First-principles data

Formula; System; Theory; Remark; O K-edge onset energy relative to that of the same atom in the defect-free cell [eV]; Shift in the center of gravity of the O K-edge absorption relative to the same atom without the defect [eV]
InGaZnO4 (amorphous); "O atom (of a hydroxyl; neighbours Ga at 1.90 Å (which has 4 O), In at 2.29 Å (5 O); H at 0.985 Å; 0.98 Å from the defect) at interstitial H (charge +1; as a hydroxyl; nearest metals Ga at 2.4 Å, Zn at 2.5 Å, In at 2.7 Å, Ga at 2.8 Å and In at 3.1 Å)"; r2SCAN with half a core hole; "such values missed their lab check; a learned potential made the glass"; 1.98; 1.34